First-principles data

When phosphorus replacing selenium (site 1 of 2) in MoS4Se4W3 (P-6m2, #187) (25% P doping) is calculated with PBE+D3(BJ), the theoretical gap between filled and empty levels is 0.000 eV.
We ran B3LYP on Sn substituting for P (next to 1 Al and 3 Ga) in Ga2AlP2As (P3m1) (25% Sn) and found that its theoretical gap between filled and empty levels is 0.000 eV.